MoW₆TaHf (P3̄m1) was studied in r²SCAN, where its net magnetic moment equals 0.0 μB per atom.
AlNi₆Si₂ (P6̄2m) was studied in PBE, where its net magnetic moment equals 0.0 μB per atom.
V₂TaB₄P (P6̄m2) was studied in r²SCAN, where its net magnetic moment equals 0.0 μB per atom.
OsUNaO₆ (Pc) was studied in r2SCAN+U, where its net magnetic moment equals 0.0 μB per atom.